Computed values

hydroxylated monoclinic ZrO2(-111) with 4.5 bridging OH nm⁻², reaction OH* + aniline → NHPh* + H2O, supercell area 1.33 nm², p_gas = 10 Pa
functional: transition-state theory on rev-vdW-DF2//r2SCAN+rVV10
remark: this method missed its lab check on sticking probabilities; includes a rearrangement of the surface
log10(r_net / s⁻¹) per site at 150 °C, competing reactions neglected: -0.9
log10(r_net / s⁻¹) per site at 250 °C, competing reactions neglected: 1.9
log10(r_net / s⁻¹) per site at 350 °C, competing reactions neglected: 2.2
log10(r_net / s⁻¹) per site at 450 °C, competing reactions neglected: 2.3

bare (100) face of TiN, reaction RuO4 → RuO3* + O* at a full inhibitor layer of HCOOH (bound by HCOOH → CHO2* + ½ H2; 5.6 per nm²), supercell area 1.78 nm², p_gas = 10 Pa
functional: transition-state theory on optB88-vdW//r2SCAN+rVV10
remark: not checked against measurements; a product has no bond to the surface, and might desorb; its electronic state is in doubt; the adsorbed precursor is ionized, so this holds only at about one per cell; the product can fall back, so it assumes a further step that takes 1 s; with estimated vibrations
log10(r_net / s⁻¹) per site at 150 °C, competing reactions neglected: -11.5
log10(r_net / s⁻¹) per site at 250 °C, competing reactions neglected: -11.8
log10(r_net / s⁻¹) per site at 350 °C, competing reactions neglected: -11.9

bare Cu(111) slab, reaction Ru(tmm)(CO)3 → Ru(CO)3* + tmm* (Ru(tmm)(CO)3 = tricarbonyl(trimethylenemethane)ruthenium) at a full inhibitor layer of butylamine (bound by BuNH2 → C4H10N* + ½ H2; 6.1 per nm²), supercell area 1.48 nm², p_gas = 10 Pa
functional: transition-state theory on r2SCAN+rVV10
remark: not checked against measurements; a surface atom is drawn up, over an unknown barrier; from a constrained structure, not a true saddle; its electronic state is in doubt; the final products' energy is unknown; with estimated vibrations
log10(r_net / s⁻¹) per site at 150 °C, competing reactions neglected: -38.7
log10(r_net / s⁻¹) per site at 250 °C, competing reactions neglected: -31.4
log10(r_net / s⁻¹) per site at 350 °C, competing reactions neglected: -26.4

bare Si(100), with buckled dimers (p(2×2)), reaction B2H6 → B2H5* + H*, 1.18 nm² cell, gas at 10 Pa
functional: transition-state theory on optB88-vdW//r2SCAN+rVV10
remark: r2SCAN+rVV10 missed its lab check on sticking probabilities; a by-product's leaving isn't counted; a lower path may exist; other bonds change too; the product can fall back, so it assumes a further step that takes 1 s
log10(r_net / s⁻¹) per site at 150 °C, competing reactions neglected: 4.4
log10(r_net / s⁻¹) per site at 250 °C, competing reactions neglected: 3.7
log10(r_net / s⁻¹) per site at 350 °C, competing reactions neglected: 1.6
log10(r_net / s⁻¹) per site at 450 °C, competing reactions neglected: -0.2

amorphous HfO2 with 6.7×10¹⁴ OH/cm², reaction HfCpCl3 → Hf(C5H5)Cl2* + Cl* (HfCpCl3 = trichloro(cyclopentadienyl)hafnium), supercell area 1.19 nm², p_gas = 10 Pa
functional: transition-state theory on rev-vdW-DF2//r2SCAN+rVV10
remark: this method missed its lab check on sticking probabilities; one patch of a glass that a learned potential made; the product can fall back, so it assumes a further step that takes 1 s
log10(r_net / s⁻¹) per site at 150 °C, competing reactions neglected: -3.0
log10(r_net / s⁻¹) per site at 250 °C, competing reactions neglected: -2.5
log10(r_net / s⁻¹) per site at 350 °C, competing reactions neglected: -2.7
log10(r_net / s⁻¹) per site at 450 °C, competing reactions neglected: -4.4

native oxide of Co metal (wurtzite CoO(0001) model, 5.7 bridging OH groups per nm²), reaction O-H* + Hf(NEtMe)4 → O-Hf(NEtMe)3* + HNEtMe (Hf(NEtMe)4 = tetrakis(ethylmethylamido)hafnium), supercell area 1.40 nm², p_gas = 10 Pa
functional: transition-state theory on r2SCAN+rVV10
remark: this method missed its lab check on sticking probabilities; includes a rearrangement of the surface
log10(r_net / s⁻¹) per site at 150 °C, competing reactions neglected: 4.1
log10(r_net / s⁻¹) per site at 250 °C, competing reactions neglected: 4.1
log10(r_net / s⁻¹) per site at 350 °C, competing reactions neglected: 4.0
log10(r_net / s⁻¹) per site at 450 °C, competing reactions neglected: 4.0

bare Mo(110) slab, reaction Mo(C6H6)2 → C12H11Mo* + H* (by C-H scission) at a full inhibitor layer of butanethiol (bound by BuSH → C4H9S* + ½ H2; 5.9 per nm²), less one molecule per cell,, supercell area 1.54 nm², p_gas = 10 Pa
functional: transition-state theory on rev-vdW-DF2//r2SCAN+rVV10
remark: not checked against measurements; a spectator ligand has slipped on or left its metal; a structure isn't fully relaxed; assumes that the H is carried off; with estimated vibrations
log10(r_net / s⁻¹) per site at 150 °C, competing reactions neglected: -31.6
log10(r_net / s⁻¹) per site at 250 °C, competing reactions neglected: -25.7
log10(r_net / s⁻¹) per site at 350 °C, competing reactions neglected: -21.7

amorphous Si3N4 with 4.3 NH2 and 4.3 NH per nm², reaction [C6H3N3]H* + RuO4 → [C6H3N3]ORuO2(OH)* at a full inhibitor layer of benzotriazole (bound by benzotriazole + NH2* → C6H4N3* + NH3; 3.4 per nm²), less one molecule per cell,, 1.16 nm² cell, gas at 10 Pa
functional: transition-state theory on r2SCAN+rVV10
remark: not checked against measurements; its edge-sharing tetrahedra may be unusually reactive; one patch of a glass that a learned potential made; the slab has a lower form; with estimated vibrations
log10(r_net / s⁻¹) per site at 150 °C, competing reactions neglected: -4.2
log10(r_net / s⁻¹) per site at 250 °C, competing reactions neglected: -3.3
log10(r_net / s⁻¹) per site at 350 °C, competing reactions neglected: -2.7

bare Ru(0001), reaction Ru(PhEt)(Et-chd) → Ru(PhEt)* + Et-chd* (Ru(PhEt)(Et-chd) = (1-ethyl-1,4-cyclohexadiene)(ethylbenzene)ruthenium) at a full inhibitor layer of pyridine (bound by pyridine → pyridine*; 2.5 per nm²), less one molecule per cell,, 1.57 nm² cell, gas at 10 Pa
functional: transition-state theory on r2SCAN+rVV10
remark: not checked against measurements; a by-product's leaving isn't counted; from a constrained structure, not a true saddle; the top may be a constrained point on the way into the layer; with estimated vibrations
log10(r_net / s⁻¹) per site at 150 °C, competing reactions neglected: 4.1
log10(r_net / s⁻¹) per site at 250 °C, competing reactions neglected: 4.1
log10(r_net / s⁻¹) per site at 350 °C, competing reactions neglected: 4.1

bare Co(0001) slab, reaction [C2H5O]* + HfCl4 → Cl* + [C2H5O]HfCl3 at a full inhibitor layer of ethanol (bound by EtOH → C2H5O* + ½ H2; 5.4 per nm²), supercell area 1.47 nm², p_gas = 10 Pa
functional: transition-state theory on rev-vdW-DF2//r2SCAN+rVV10
remark: not checked against measurements; a lower path may exist; from a constrained structure, not a true saddle; the top may be a constrained point on the way into the layer; with estimated vibrations
log10(r_net / s⁻¹) per site at 150 °C, competing reactions neglected: -8.2
log10(r_net / s⁻¹) per site at 250 °C, competing reactions neglected: -6.5
log10(r_net / s⁻¹) per site at 350 °C, competing reactions neglected: -5.3

methyl-functionalized amorphous SiO2 (model of SiOCH) with 2.8 Si-CH3/nm² and 1.4 OH/nm², reaction CoCp(CO)2 → Co(C5H5)(CO)* + CO (CoCp(CO)2 = dicarbonyl(cyclopentadienyl)cobalt), supercell area 1.45 nm², p_gas = 10 Pa
functional: transition-state theory on ωB97M-V//r2SCAN+rVV10
remark: r2SCAN+rVV10 missed its lab check on sticking probabilities; one patch of a glass that a learned potential made; the slab may have a lower form; with estimated vibrations
log10(r_net / s⁻¹) per site at 150 °C, competing reactions neglected: -13.3
log10(r_net / s⁻¹) per site at 250 °C, competing reactions neglected: -10.9
log10(r_net / s⁻¹) per site at 350 °C, competing reactions neglected: -9.2
log10(r_net / s⁻¹) per site at 450 °C, competing reactions neglected: -8.0

amorphous Al2O3 with 7.2×10¹⁴ OH/cm², reaction O-[C4H12NSi]* + Ru(EtCp)2 → O-Ru(EtCp)* + [C4H12NSi]EtCp (Ru(EtCp)2 = bis(ethylcyclopentadienyl)ruthenium) at a full inhibitor layer of bis(dimethylamino)dimethylsilane (bound by SiMe2(NMe2)2 + H* → SiC4H12N* + C2H7N; 1.8 per nm²), supercell area 1.11 nm², p_gas = 10 Pa
functional: transition-state theory on rev-vdW-DF2//r2SCAN+rVV10
remark: not checked against measurements; from a constrained structure, not a true saddle; one patch of a glass that a learned potential made; the final products' energy is unknown; the slab has a lower form; with estimated vibrations
log10(r_net / s⁻¹) per site at 150 °C, competing reactions neglected: -66.9
log10(r_net / s⁻¹) per site at 250 °C, competing reactions neglected: -54.6
log10(r_net / s⁻¹) per site at 350 °C, competing reactions neglected: -46.2

bare W(110) slab, reaction Ru(tmm)(CO)3 → Ru(tmm)(CO)2* + CO* (Ru(tmm)(CO)3 = tricarbonyl(trimethylenemethane)ruthenium), supercell area 1.13 nm², p_gas = 10 Pa
functional: transition-state theory on rev-vdW-DF2//r2SCAN+rVV10
remark: this method missed its lab check on sticking probabilities; the adsorbed molecule has a nearly broken bond; the product can fall back, so it assumes a further step that takes 1 s; with estimated vibrations
log10(r_net / s⁻¹) per site at 150 °C, competing reactions neglected: 2.4
log10(r_net / s⁻¹) per site at 250 °C, competing reactions neglected: 2.0
log10(r_net / s⁻¹) per site at 350 °C, competing reactions neglected: 1.6
log10(r_net / s⁻¹) per site at 450 °C, competing reactions neglected: 1.4

amorphous WO3 with 4.1 OH per nm² (a model of tungsten's native oxide), reaction OH* + AcOH → OAc* + H2O (AcOH = acetic acid), 1.46 nm² cell, gas at 10 Pa
functional: transition-state theory on optB88-vdW//r2SCAN+rVV10
remark: r2SCAN+rVV10 missed its lab check on sticking probabilities; from a constrained structure, not a true saddle; one patch of a glass that a learned potential made; with estimated vibrations
log10(r_net / s⁻¹) per site at 150 °C, competing reactions neglected: -0.6
log10(r_net / s⁻¹) per site at 250 °C, competing reactions neglected: -0.1
log10(r_net / s⁻¹) per site at 350 °C, competing reactions neglected: 0.0
log10(r_net / s⁻¹) per site at 450 °C, competing reactions neglected: 0.1

amorphous MoO3 with 4.1 × 10¹⁴ OH/cm² (model of Mo native oxide), reaction O-H* + HfCp2Me2 → O-Hf(C5H5)Me2* + CpH (HfCp2Me2 = bis(cyclopentadienyl)dimethylhafnium), supercell area 1.46 nm², p_gas = 10 Pa
functional: transition-state theory on rev-vdW-DF2//r2SCAN+rVV10
remark: this method missed its lab check on sticking probabilities; an upper limit; from a constrained structure, not a true saddle; one patch of a glass that a learned potential made; with estimated vibrations
log10(r_net / s⁻¹) per site at 150 °C, competing reactions neglected: -6.1
log10(r_net / s⁻¹) per site at 250 °C, competing reactions neglected: -5.3
log10(r_net / s⁻¹) per site at 350 °C, competing reactions neglected: -4.7
log10(r_net / s⁻¹) per site at 450 °C, competing reactions neglected: -4.3

Cu2O(100) with 5.6 bridging OH per nm² (a model of copper's native oxide), reaction O-[C3H9Si]* + HfCl4 → O-HfCl3* + [C3H9Si]Cl at a full inhibitor layer of (dimethylamino)trimethylsilane (bound by SiMe3(NMe2) + H* → SiC3H9* + C2H7N; 2.8 per nm²), 1.43 nm² cell, gas at 10 Pa
functional: transition-state theory on r2SCAN+rVV10
remark: not checked against measurements; other bonds change too; with estimated vibrations
log10(r_net / s⁻¹) per site at 150 °C, competing reactions neglected: -22.7
log10(r_net / s⁻¹) per site at 250 °C, competing reactions neglected: -18.6
log10(r_net / s⁻¹) per site at 350 °C, competing reactions neglected: -15.9